Simulation summary

1. the gas-phase dissociative ionization e⁻ + P(O)H → PH + O⁺ + 2 e⁻: B2GP-PLYP-D3(BJ)//ωB97X-D3(BJ) (remark: not checked against measurements) reaction threshold energy from thermochemistry at 0 K 19.38 eV
2. zircon-type HfSiO$_{4}$, nearest-neighbor V$_\text{Hf}$–V$_\text{O}$ pair, charge -3, spin 1/2, about Cs symmetry, nucleus: Hf with 8 O at 2.11 to 2.26 Å, 3.65 Å from the atom with the most spin: DD-PBE0 on HSE06 geometries (remark: the isotropic part lacks core polarization) isotropic hyperfine coupling constant of ¹⁷⁷Hf 31.1 MHz, ¹⁷⁷Hf dipolar HFC A$_{dip}$ (A∥ = A$_{iso}$ + 2A_dip) 2.22 MHz
3. a-Si$_{3}$N$_{4}$ surface bearing 4.3 NH$_{2}$ groups and 4.3 NH groups per nm², Mo(CO)6 adsorbed on a full inhibitor layer of trichloro(propyl)silane (bound by Si(nPr)Cl3 + H* → SiC3H7Cl2* + HCl; 2.6 per nm²), 1.16 nm² cell: rev-vdW-DF2//r2SCAN+rVV10 (remark: not checked against measurements; one patch of a glass that a learned potential made; the slab has a lower form) adsorption energy for molecular (undissociated) adsorption, negative if favourable -0.53 eV
4. gas-phase reaction Si(OMe)3(acac) → Si(OMe)2(acac) + OMe, acac: acetylacetonato: PBE0-D3(BJ) d(Si-O) to the leaving ligand in the reactant 1.668 Å, total Mayer-Wiberg bond order to the leaving ligand 0.68, relaxed force constant of the breaking bond 386 N/m, net Bader charge on the leaving group in the reactant -0.82 e, D$_{e}$ (frozen fragment geometries) 504 kJ/mol
5. diffusion of the Si self-interstitial along the coincidence interface of Si-terminated CoSi2(111) with Ta-terminated WC-type TaN(0001), matched at 7:12 surface cells, rotated by 10.9°, TaN strained by -2.2% and -2.2%: RPBE (remark: the same calculation in r2SCAN missed its lab check; an idealized interface; may depend on the cell's width) migration energy along [-101] 1.60 eV, migration energy along [1-21] 1.60 eV
6. Os (P6$_{3}$/mmc), isolated [10-10] nanowire with a diameter of 0.55 nm, made, 8 atoms per repeat: PBEsol on rescaled r2SCAN geometries (remark: functionals differ widely on its moments; its moments gain little, and may vanish with more k-points) largest atomic moment, m$_{max}$ 0.00 μ_B
7. Ge(100)-2×1 saturated with one OH and one H per dimer (OH groups aligned on one side of the row), band of the Mo-O stretch of O bonded to Ge and Mo (mixed with the Ge-O stretch of O bonded to Ge and Mo; one mode per cell) at the reacting site after the step O-H* + MoO2Cl2 → O-MoO2Cl* + HCl, 1.3 nm² cell: rev-vdW-DF2 (remark: the product may have lower forms) harmonic vibrational wavenumber ν̃ 736 cm⁻¹
8. the aqueous cleavage of the Si-Si bond of SiH(OH)-Si on an edge of a ten-atom cage cut from silicon and capped with H, as on a (100) face (a cluster model of silicon) by F⁻, 3 further explicit waters, etchant at 1 mol/L, associative path: r2SCAN-D4/SMD//B3LYP-D4 (remark: this method missed its lab check; the change with temperature is unreliable) per-bond log10 TST rate (rate in s⁻¹) for 1 M etchant at T = 80 °C 4.4
9. an isolated pair of neutral Pd and Ba atoms, lowest electronic state found, spin-unrestricted: scalar-relativistic r2SCAN (remark: spin-contaminated, so the true ground state's may differ) number of excess majority-spin electrons at a distance of 0.6 Å 2
10. (N$_{2}$)_i in amorphous In–Ga–Zn–O (In:Ga:Zn = 1:4:1), at a site beside a void where it rests at charge 0 as an N2 molecule, with N bonded to Zn at 2.44 Å, and N bonded to no metal, Fermi level at the conduction band minimum, against N2 gas: HSE06 (remark: a learned potential made the glass; not checked against measurements; without dispersion; one site in one model) defect formation energy, q = 0 1.12 eV
11. wurtzite GaN (P6$_{3}$mc), P$_\text{N}$, neutral, 1e20 defects/cm³: r2SCAN + T-matrix and Boltzmann transport (remark: this method missed its lab check) lattice thermal conductivity perpendicular to the c axis at room temperature 163 W/(m·K), κ$_{L}$ ∥ c at room temperature 166 W/(m·K)
12. solid Rh(C8H8)(C5H5) (C8H8 has SMILES C1=CC=CC=CC=C1), molecular crystal, space group P21/c, 4 formula units per primitive cell, hypothetical packing copied from the Co analogue: r2SCAN+rVV10//rev-vdW-DF2 (remark: the same calculation in rev-vdW-DF2 missed its lab check on differences between like compounds) static sublimation energy without vibrational contributions 103.9 kJ/mol, sublimation enthalpy at 298 K, estimated as the static lattice energy magnitude minus 2RT 98.9 kJ/mol